Simulation summary

- Ge on In's site near the interface of amorphous HfO2 on amorphous In2O3, 3.1 Å into the amorphous In2O3 from interface 1: hybrid DFT (HSE06) (remark: one site in one model; one charge is only metastable; the glass itself may hold the carrier; includes a wider rearrangement of the stack; this method missed its lab check) +3/+2 trap level above the valence band edge of amorphous In2O3 2.06 eV